{"compound": "K2NiF4-type calcium orthosilicate", "system": "+2% (100) biaxial strain", "method": "DFT (r2SCAN)", "remark": "without LO-TO splitting", "highest optical phonon frequency at Γ [cm-1]": 783}